DFT results

formula & symmetry & system & theory & result & lab value \\
\hline
Mg3Cd3S2Te4 & P1 & - & HISS+SOC & computed maximum gap around the Fermi energy 2.103 eV; computed E$_{gap}$ (HOMO-LUMO) 2.103 eV & - \\
keatite (silica) & - & Ag replacing Si (site 1 of 2), sublattice concentration 1/12 & hybrid DFT (HSE06) & computed maximum gap around the Fermi energy 3.979 eV; computed E$_{gap}$ (HOMO-LUMO) 1.416 eV; net spin magnetization integrated over the cell 1 Bohr magnetons; largest atomic spin magnetic moment 0.318 Bohr magnetons & undoped SiO2 (phase not stated): band gap = 9.0 eV (indirect) \\
Cd$_{5}$ZnSe$_{6}$ & P1, no. 1 & - & BEEF-vdW & computed maximum gap around the Fermi energy 0.717 eV; computed E$_{gap}$ (HOMO-LUMO) 0.717 eV & - \\
In3GaO6 & R-3 & - & hybrid DFT (HSE06) & computed maximum gap around the Fermi energy 2.990 eV; computed E$_{gap}$ (HOMO-LUMO) 2.990 eV & - \\